Computed values

| Compound | Symmetry | System | Method | Remark | Result |
|---|---|---|---|---|---|
| Si(111) surface with each topmost Si atom bonded to one H atom | - | etch step (*Si)SiBr3 + H(g) → *Si• + SiHBr3(g) (H• breaking the last Si-Si back bond), supercell cross-section 1.15 nm² | RPBE//r2SCAN+rVV10 | not checked against measurements | E(separated products) − E(separated reactants) -1.64 eV; reaction energy from separated reactants to adsorbed products -1.48 eV; E_des of the gaseous product -0.16 eV |
| amorphous InGaZnO4 surface with OH at an areal density of 6.9 nm⁻² | - | Zn atom (bonded to 2 C, and to O of the surface) of intact adsorbed ZnEt2, surface coverage 0.43 nm⁻² | r2SCAN ΔSCF on r2SCAN+rVV10 geometries | its lab check passed, but had no case like this; one small patch, and a learned potential made the glass; the surface is metastable, as it has a lower form | Zn 2p3/2 binding energy shift relative to the substrate peak 0.59 eV; initial-state term of ΔE_B(Zn 2p3/2) relative to the substrate line 0.75 eV; final-state contribution to the Zn 2p3/2 core-level shift relative to the substrate peak -0.16 eV |
| the reaction CH3CH2C* → CH3CHC* + H* on Al-terminated Ni2Al3(10-11) | - | - | rev-vdW-DF2 | this method missed its lab check | E_TS − E_IS, with the adsorbed reactant as initial state 1.11 eV |
| monoclinic hafnia | P2_1/c, monoclinic | Br substituting for O, charge +2, spin 1/2, on the O site with 3 Hf at a mean 2.08 Å, about C1 symmetry, nucleus: O with 3 Hf at 2.08 to 2.14 Å, 5.29 Å from the atom with the most spin | PBEsol on HSE06 geometries | this charge is never the stable one | ¹⁷O hyperfine coupling (A_xx + A_yy + A_zz)/3 -4.02 MHz; ¹⁷O dipolar hyperfine coupling T (A∥ = a_iso + 2T) -4.77 MHz; ¹⁷O C_Q 1.96 MHz; net unpaired spin inside the atomic Voronoi polyhedron 0.032 electrons |
| ZrO2(-111) (monoclinic, hydroxylated, bridging OH at 4.5 nm⁻²) | - | O atom (bonded to C, and to Zr of the surface) of intact adsorbed dicobalt hexacarbonyl tert-butylacetylene, surface coverage 0.75 nm⁻² | r2SCAN+rVV10 | at best metastable, as a reacted form is lower | internuclear distance of the oxygen-carbon bond 1.15 Å; d(O–Zr_surf) 2.71 Å; height along the surface normal, measured from the adsorbate-free slab's topmost heavy atom 1.4 Å |
| heavily beryllium-doped BP (F-43m, 2.7×10²¹ dopant atoms/cm³ on 6.25% of the boron sites) | - | periodic dopants in the neutral charge state, lattice vectors of the r2SCAN-relaxed undoped host | r2SCAN | the same calculation in HSE06 missed its lab check | SOC correction to m*_opt for the undoped host with rigid bands filled to the same hole density 1 % |
| wurtzite zinc oxide | P6_3mc, hexagonal | Cu substituting for Zn next to Si substituting for Zn, charge +1, C1 symmetry, local vibrational mode: the 6th highest of 6, mostly of atoms other than the defect's Si, in a phonon gap | r2SCAN | its lab check passed, but had no case like this | change in harmonic wavenumber when the defect's silicon-28 atom is replaced by silicon-30 -0.7 1/cm |
| amorphous multicomponent oxide with In, Ga and Zn cations in a mole ratio of 2:1:3 | - | O atom (bonded to 1 In and 2 Zn at 1.88 to 2.14 Å), quenched structure 3, no defects | r2SCAN with semicore states | such values missed their lab check; a learned potential made the glass | ¹⁷O quadrupolar coupling constant C_Q 4.45 MHz |
| RuO4* → RuO3* + O* on Ru(10-15) precovered with 5.9 Si/nm² | - | cell cross-section 1.35 nm^2 | optB88-vdW//rev-vdW-DF2 | the same calculation in rev-vdW-DF2 missed its lab check on clean surfaces' barriers; the barrier may be far too high, as the top wasn't joined to the reactant; no saddle, as the path falls straight to the products | energy of the highest point on the proposed path relative to the adsorbed reactant 0.40 eV; apparent activation energy along the proposed path, relative to the reactant in the gas phase -6.29 eV |
| amorphous In-Zn oxide (In:Zn = 2:1) | - | O atom (bonded to 3 In and 1 Zn; 2.74 Å from the defect) at an O vacancy (charge +2; the missing O was bonded to 2 In and 1 Zn; nearest metals Zn at 1.5 Å, In at 2.1 Å, Zn at 2.7 Å, In at 2.9 Å and Zn at 3.1 Å) | r2SCAN | not checked against measurements; a learned potential made the glass; without the cell's charged background, about 0.2 eV higher per unit of positive charge; with the core hole its sign may differ | initial-state O 1s core-level shift (CLS) from the mean O binding energy in the defect-free film 0.20 eV; O 1s binding energy shift in the initial-state approximation, relative to the same atom without the defect -0.02 eV |
| wurtzite GaN | P63mc | B on Ga's site, charge +1, C3v symmetry, local vibrational mode: the 6th highest of 6, 2-fold degenerate, in a phonon gap | r2SCAN | - | mode kinetic energy fraction on N at 1.53 Å from the defect B atom (higher value of 2 such neighbors) 0.21; fractional contribution to the kinetic energy of the mode from one nitrogen atom located 1.54 Å from the defect boron 0.20; mode kinetic energy fraction on N at 1.53 Å from the defect B atom (lower value of 2 such neighbors) 0.20; fractional contribution of the defect's boron atom to the kinetic energy of the mode 0.20 |
| alpha-quartz silica | - | F substituting for O next to S substituting for O, charge 0, spin 1/2, about C1 symmetry, nucleus: O with 2 Si at 1.61 to 1.62 Å, 1.62 Å from the atom with the most spin | HSE06 | this charge is never the stable one | oxygen-17 hyperfine interaction tensor eigenvalue closest to zero -54.7 MHz; ¹⁷O principal hyperfine coupling constant (middle by magnitude) -56.2 MHz; principal component of A(¹⁷O) with the largest absolute value -87.4 MHz; core spin-polarisation contribution to A_iso(¹⁷O) 7.21 MHz |